Simulation summary

Task: estimate the r2SCAN result for Cs2F4OPo in #63.
Answer: field gradient Vzz (Po) -159 ×10²¹ V/m², field gradient's asymmetry (Po) 0.01, field gradient Vzz (O) 13.1 ×10²¹ V/m², field gradient's asymmetry (O) 0.04, quadrupole coupling size (O) 8.09 MHz and highest NQR line (O) 2.42 MHz

Q: What does r2SCAN give for AgAs2Pr in #62?
A: The field gradient Vzz (Ag) is 0.19 ×10²¹ V/m² and the field gradient's asymmetry (Ag) is 0.24.

Q: What does r2SCAN give for Mn2Ir5GeB2 in P4/mbm?
A: The field gradient Vzz (Mn) is 1.87 ×10²¹ V/m², the field gradient's asymmetry (Mn) is 0.92, the quadrupole coupling size (Mn) is 15.0 MHz, the highest NQR line (Mn) is 4.01 MHz, the field gradient Vzz (Ge) is 8.73 ×10²¹ V/m² and the field gradient's asymmetry (Ge) is 0.00.

Q: What does r2SCAN give for Zr6NiZn2 in P-62m?
A: The field gradient Vzz (Ni) is 8.42 ×10²¹ V/m², the field gradient's asymmetry (Ni) is 0.00, the quadrupole coupling size (Ni) is 33.0 MHz, the highest NQR line (Ni) is 16.5 MHz, the field gradient Vzz (Zn) is 6.41 ×10²¹ V/m² and the field gradient's asymmetry (Zn) is 0.00.